Calculated properties

crystal & space group & system & functional & remark & result \\
\hline
amorphous SiO2 with 4.1 OH per nm² & - & tetrakis(dimethylamido)zirconium adsorbed on a full inhibitor layer of acetic acid (bound by AcOH + OH* → C2H3O2* + H2O; 3.4 per nm²), less one molecule per cell,, 1.45 nm² cell, gas at 10 Pa & transition-state theory on ωB97M-V//r2SCAN+rVV10 & not checked against measurements; one patch of a glass that a learned potential made; the slab has a lower form; with estimated vibrations & log10(equilibrium coverage) of the molecularly adsorbed species at 250 °C, as a fraction of sites and with reactions neglected -8.8 \\
originally bare a-HfO$_2$ slab with 10.0 S atoms/nm² substituted on O sites & - & simulation cell with a 1.20 nm² cross-section parallel to the surface & r2SCAN+rVV10 & a rebuilt layer, which a real surface needn't reach; one patch of a glass that a learned potential made; the slab may be too thin & valence band edge of the top half of the slab, referenced to the vacuum level -6.76 eV; CBM of the slab's upper half vs. vacuum -4.61 eV \\
4H-SiC & - & Li-for-C substitution, polytype 4H, site C(k), defect charge +3, Li off-site after relaxation, similar to interstitial + adjacent vacancy & HSE06 (partly with r2SCAN force constants) + T-matrix & not checked against measurements; the defect's scattering is probably a little low; a weak resonance can come from the cell's size; from a small supercell, whose images affect the defect strongly & resonance frequency for phonon scattering 3.2 THz \\
the gas-phase protolysis SiHCl3 + HN(CH3)2 → SiHCl2N(CH3)2 + HCl & - & - & CCSD(T)//ωB97X-D3(BJ) & - & reaction enthalpy ΔH$_r$ (298 K) 11.5 kJ/mol \\
H/Si(100)-(2×1) (1 ML, one H per dimer atom) & - & Cl atom (bonded to In; one of 3 alike) of intact adsorbed InCl3, 0.85 nm⁻² coverage & r2SCAN+rVV10 & at best metastable, as a reacted form is lower & bonded Cl–In distance 2.33 Å; height relative to the topmost heavy atom of the surface before adsorption 2.3 Å \\
amorphous In-Ga oxide (In:Ga = 3:1) & - & O atom (bonded to 4 In; 3.47 Å from the defect) at an O vacancy (charge 0; the missing O was bonded to 3 In and 1 Ga; nearest metals Ga at 1.6 Å, In at 1.9 Å, In at 2.4 Å, In at 2.5 Å and In at 3.7 Å) & r²SCAN & such values missed their lab check; a learned potential made the glass & ¹⁷O QCC (C_Q) -1.51 MHz; quadrupole asymmetry parameter η 0.86 \\
C_i (intralayer) in free-standing monolayer 1T-HfS$_2$ & - & - & HSE & the same atoms are lower as another defect; such values missed their lab check & charge-state transition level (+2/0) referenced to the VBM 0.81 eV; charge-state transition level (+2/0) under the CBM 1.37 eV; vacuum-aligned ε(+2/0) -6.24 eV \\
(Ca, Hf)-codoped GaN in the rocksalt structure (8.33% and 8.33% of cation sites, respectively) & - & relaxed lattice parameters and positions (zero stress), one Ga$_{40}$Ca$_4$Hf$_4$N$_{48}$ SQS, no configurational averaging & LDA & the same calculation in r2SCAN+rVV10 missed its lab check & ΔE relative to wurtzite 571.5 meV per formula unit \\
polar orthorhombic (Pca21) Hf0.5Zr0.5O2 with Sr on 3.12% of the cation sites and compensating vacancies on 1.56% of the O sites & - & stress-free, one quasi-random Zr16Hf15SrO63 cell, lowest unconstrained path found for polarization reversal in 32 formula units & LDA & not checked against measurements & polarization reversal barrier 37.8 meV per formula unit \\
bare W(110) & - & reaction Ru(tmm)(CO)3 → Ru(tmm)(CO)2* + CO* (Ru(tmm)(CO)3 = tricarbonyl(trimethylenemethane)ruthenium) at a full inhibitor layer of acetic acid (bound by AcOH → C2H3O2* + ½ H2; 7.4 per nm²), 1.48 nm² cell, gas at 10 Pa & transition-state theory on rev-vdW-DF2//r2SCAN+rVV10 & not checked against measurements; from a constrained structure, not a true saddle; with estimated vibrations & log k (base 10, k in s⁻¹) for the surface reaction from the adsorbed state at 250 °C -57.3 \\
TaSi2 & P6222 & interstitial H & PBEsol + defect scattering theory & not checked against measurements & isotropic average of the dilute-limit defect resistivity per at.% 3.18 μΩ cm per at.% \\
amorphous-phase InGaZnO$_4$ & - & Zn atom (bonded to 4 O and 1 H; to 5 O without the defect; 1.84 Å from the defect) at an O vacancy holding one H (charge +1; as H on metal; the missing O was bonded to 1 In, 1 Ga and 1 Zn; nearest metals Zn at 2.0 Å, Ga at 2.0 Å, In at 2.5 Å, Ga at 2.7 Å and Ga at 3.1 Å) & r²SCAN & such values missed their lab check; a learned potential made the glass & ⁶⁷Zn NQCC (C_Q) -21.4 MHz; quadrupole asymmetry parameter η 0.44 \\
GaAs (gallium arsenide) & F$\bar{4}$3m & H_i at the Ga-terminated core of the 30° Shockley partial, Burgers vector 1/6⟨112⟩, line along ⟨110⟩, glide plane (111), core structure: glide set, with its core atoms paired along the line, one defect per 16.0 Å of line & r²SCAN & - & nearest-neighbor distance of H at the dislocation core, charge state +1 1.69 Å; q_Löwdin(H) at the dislocation core, defect charge q = +1 -0.13 e; separation between the most favourable binding site and the centre of the dislocation core in charge state +1 0.7 Å; excess Voronoi cell volume in the defect-free core at its preferred segregation site (charge state +1) -0.2 % \\
rutile-based superlattice of TiO$_2$ and SnO$_2$ layered parallel to the (001) plane & - & 1 and 1 cation planes in turn, stress-free, space group Cmm2 & DD-PBE0 on r2SCAN+rVV10 geometries & not checked against measurements & computed energy gap 3.6 eV \\
amorphous In-Ga-O with In:Ga = 2:1 & - & Ga atom (bonded to 4 O; 3.91 Å from the defect) at interstitial H (charge -1; as a hydroxyl; nearest metals Ga at 2.4 Å, In at 2.5 Å, Ga at 2.6 Å, In at 2.6 Å and In at 2.7 Å) & r²SCAN & not checked against measurements; a learned potential made the glass; metals trap two of the electrons, and in HSE06 such forms are almost never as stable as charge +1; without the cell's charged background, about 0.2 eV higher per unit of positive charge; with the core hole its sign may differ & Ga 1s binding energy shift in the initial-state approximation, relative to the Ga mean in the pristine film 0.06 eV; ΔE$_B$(Ga 1s, initial state) with respect to the same site in the defect-free cell 0.08 eV \\
7-atomic-layer Ti-terminated rock-salt TiN(111) interlayer between two C11b-type WSi$_2$(110) slabs & - & bottom/middle/top, surface cell ratio 3:7:3, ε$_{max}$ = 1%, in-plane rotation of close-packed rows between adjacent crystals 19° (lower interface), 19° (upper interface) & PBEsol + Landauer transport & the same calculation in r2SCAN missed its lab check on sharp joins of pure metals; an idealized interface; sensitive to the cell, as the crystal has few channels & RA 8.29 fΩ m²; mean electron reflection probability 53.5 %; specific Landauer conductance (per unit area) 0.06452 ×10¹⁵ S/m² \\
CH$_3$C(O)$_2$CHC(C)O* dissociation into CH$_3$C(CH)(O)O* and CCO* on Ru(10$\bar{1}$1) & - & - & rev-vdW-DF2 & - & carbon–carbon distance in the transition structure (bond being broken) 2.10 Å; imaginary frequency of the transition state (magnitude, rigid slab) 482 cm-1; net Bader charge of the adsorbate at the transition state -1.79 e; ZPE(TS) − ZPE(reactant state) -0.08 eV \\
Ti in place of one Ni atom 3.8 Å below the Ni-terminated δ-Ni2Si(100) surface & - & axes b < a < c & rev-vdW-DF2 & - & height h of Ti above the top atoms of the bare surface -3.49 Å; distance of Ti from the ideal lattice position 0.30 Å; distance from the titanium atom to its nearest silicon neighbor 2.46 Å; distance from the titanium atom to its nearest nickel neighbor 2.51 Å; net Bader charge of Ti 1.19 e; maximum atomic displacement d$_{max}$ in the host 0.47 Å \\
CH$_3$CH(CH$_2$)NC(CH$_3$)O adsorbed on the Co(0001) surface & - & - & rev-vdW-DF2 & - & shortest C–Co bond length between adsorbate and surface 2.06 Å; shortest H–Co bond length between adsorbate and surface 1.83 Å; shortest N–Co bond length between adsorbate and surface 2.10 Å; shortest O–Co bond length between adsorbate and surface 1.96 Å; d(C–H) in the adsorbate 1.15 Å; maximum C-C bond length within the adsorbate 1.54 Å \\
gas-phase reaction Mo(EtCp)(CO)2(NO) → Mo(CO)2(NO) + EtCp & - & - & a collision-limit estimate on ωB97M(2)//PBE0-D3(BJ) & not checked against measurements; far from the other functionals & log10 k$_∞$ (s⁻¹), upper bound, 200 °C -38.1; log10 k$_∞$ (s⁻¹), upper bound, 300 °C -27.7; log10 k$_∞$ (s⁻¹), upper bound, 400 °C -20.4 \\
amorphous Si3N4 with 4.3 NH2 and 4.3 NH per nm² & - & reaction C2H3O2* + H2O → AcOH + OH* at a full inhibitor layer of acetic acid (bound by AcOH + NH2* → C2H3O2* + NH3; 4.3 per nm²), 1.16 nm² cell, gas at 10 Pa & transition-state theory on ωB97M-V//r2SCAN+rVV10 & r2SCAN+rVV10 missed its lab check on layers' densities and losses; its edge-sharing tetrahedra may be unusually reactive; one patch of a glass that a learned potential made; the saddle covers only part of the step; the slab has a lower form; the top comes before the co-reactant splits & Arrhenius activation energy of the surface reaction starting from the adsorbed state at 250 °C 0.93 eV; log k (base 10, k in s⁻¹) for the surface reaction from the adsorbed state at 250 °C 2.3; log k$_b$ (base 10, backward reaction, s⁻¹) at 250 °C 0.9; log10 of the reactive sticking probability at 250 °C -8.8 \\
third intermediate in the aqueous cleavage of the Si-N bond of Si(NH2)2F-NHSiH3 (a cluster model of silicon nitride) by HF2⁻ & - & 3 further explicit waters, etchant at 1 mol/L, associative path; at this point: adduct & ωB97M-V/SMD//B3LYP-D4 & - & bond order (Wiberg) of the Si–N linkage to the departing fragment 0.44; central Si atomic charge (IAO) 1.87 e; IAO atomic charge on the departing N atom -0.96 e \\
amorphous In-Ga-Zn oxide (In:Ga:Zn = 3:1:1) & - & O atom (of a hydroxyl; neighbours In at 2.14 Å (which has 6 O), In at 2.34 Å (6 O), In at 2.43 Å (5 O); H at 0.969 Å; 0.97 Å from the defect) at interstitial H (charge +1; as a hydroxyl; nearest metals In at 2.5 Å, In at 2.8 Å, In at 2.9 Å, In at 3.1 Å and In at 3.1 Å) & r²SCAN & not checked against measurements; a learned potential made the glass; without the cell's charged background, about 0.2 eV higher per unit of positive charge; with the core hole its sign may differ & O 1s binding energy shift in the initial-state approximation, relative to the O mean in the pristine film 1.19 eV; ΔE$_B$(O 1s, initial state) with respect to the same site in the defect-free cell 1.64 eV \\
YAl3N4 & Cm & Ta on Al's site, an ordered alloy, on the 2a site with 4 N neighbours at a mean 1.95 Å & r²SCAN & - & net atomic charge of Ta from Bader analysis, defect charge state +2 2.49 e; net atomic charge of Ta from Bader analysis, defect charge state +1 2.13 e; net atomic charge of Ta from Bader analysis, defect charge state 0 1.76 e \\
clean NiSi(010) slab (Miller indices referred to the Pnma cell with b shortest) & - & Si atom (bonded to 2 H and 2 Cl, and to Si of the surface) of intact adsorbed SiH2Cl2, 0.89 nm⁻² coverage & PBEsol ΔSCF on r2SCAN+rVV10 geometries & not checked against measurements; the thin slab distorts; the surface is metastable, as it has a lower form; at best metastable, as a reacted form is lower & binding-energy shift ΔE$_B$ of the Si 2p3/2 level from that of Si bound to 2 H and 2 Cl in gaseous SiH$_2$Cl$_2$ after addition of the adsorbate-free surface's work function φ -3.40 eV \\
monoclinic Ga$_2$O$_3$ & - & V_O, threefold-coordinated O site with two tetrahedral Ga neighbors, +2 charge state, free-carrier scattering neglected, defect concentration 1×10²⁰ cm⁻³ & PBEsol (partly with r2SCAN force constants) + T-matrix and Boltzmann transport & the same calculation in r2SCAN missed its lab check on dopants that give free carriers; the defect's scattering is probably a little low; a lower structure may have been missed; this charge state may not be the stable one & average phonon-defect scattering rate at 1.5 THz 4.3 ns⁻¹; average phonon-defect scattering rate at 2 THz 59 ns⁻¹; average phonon-defect scattering rate at 3 THz 81 ns⁻¹; average phonon-defect scattering rate at 4 THz 110 ns⁻¹; average phonon-defect scattering rate at 6 THz 140 ns⁻¹ \\
tetragonal PbTiO$_3$ & P4mm & H-for-O substitution, site 1b, first shell 1 × Ti at 1.76 Å on average, in the dopant's best-case growth limit, with H at -0.71 eV and O at -2.69 eV versus their elemental reference phases & r2SCAN with HSE06 band edges & not checked against measurements & energy of formation for net charge +1 with the electron chemical potential at the VBM 0.23 eV; formation energy (E$_F$ = E$_g$/2) 1.76 eV \\
gaseous FeCl2(CO)4⁻ & - & doublet, anion of: tetracarbonyldichloroiron & ωB97X-D3(BJ) & - & zero-point vibrational energy 0.966 eV \\
wurtzite BeO & - & Hf-for-Be substitution & r²SCAN & may be far off, from a poor partition & net atomic charge of Hf from Bader analysis, defect charge state +2 2.59 e; net atomic charge of Hf from Bader analysis, defect charge state +1 2.09 e; net atomic charge of Hf from Bader analysis, defect charge state 0 1.58 e; net atomic charge of Hf from Bader analysis, defect charge state -1 0.89 e; net atomic charge of Hf from Bader analysis, defect charge state -3 1.13 e; net atomic charge of Hf from Bader analysis, defect charge state -4 1.45 e \\
one antimony atom incorporated on the ruthenium sublattice of RuAl at 4.3 Å below the aluminum-terminated (100) face & - & - & RPBE on rescaled rev-vdW-DF2 geometries & the same calculation in rev-vdW-DF2 missed its lab check on pure metals & E$_{form}$(Sb_Ru) with respect to SbH$_3$(g) − 3/2 H$_2$(g) and solid Ru 0.65 eV \\
intergranular diffusion of H in fcc Rh along the (321)[$\bar{1}$11] symmetric tilt CSL boundary (Σ7) & - & - & GGA-PBEsol & the same calculation in r2SCAN missed its lab check & substitutional hydrogen energy relative to the most stable hydrogen state there 0.90 eV; interstitial H energy relative to the most stable H site there 0.00 eV \\
gas-phase dissociative ionization e⁻ + Ru(EtCp)Me → RuMe + EtCp⁺ + 2 e⁻ & - & - & B2GP-PLYP-D3(BJ)//ωB97X-D3(BJ) & not checked against measurements; a ground state's spin is unsure & 0 K thermochemical threshold energy 12.05 eV \\